Computed values

Hg2 Mg7 Se2 Te8 Zn1 in Cm, #8 by GGA-PBEsol -> calculated band gap 0.62 eV
NaSr3TaO6 in R-3c, neutral Ta-on-Na antisite, 44-atom cell, from the pure elements by vdW-DF2 (remark: doubtful: it includes the strain energy of another functional's geometry) -> formation energy 4.05 eV
F6 Hg1 Mn1 in C2/m, #12 by PBEsol+DMFT (remark: doubtful: the cells may be in different spin or electronic states, so their differences needn't come from the stated change) -> calculated band gap 2.44 eV
Rh8Ni in I4/mmm, (110) surface, 5.6 Å film by r2SCAN+rVV10 -> density of states within about 0.2 eV of the Fermi level 1.502 states/eV per atom
CsKSeF6 in P312 by r2SCAN meta-GGA -> lattice constant a 6.325 Å, lattice constant c 5.805 Å
Sr2IrCuO6 in I4/m by SevenNet-0 (machine-learned potential) (remark: not the ground state; doubtful: it relaxed to a cell whose proportions differ from the given one's by over 8%) -> bulk modulus 103 GPa
InSbS4 in P2/m by DFT-LDA (remark: doubtful: the gap is so narrow that the bands may be inverted) -> electron effective mass 0.47 electron masses
Ag3 Al3 Co2(010) in Cm, #8, 4.3-Å-thick slab by GGA-PBEsol -> surface energy 1.67 J/m²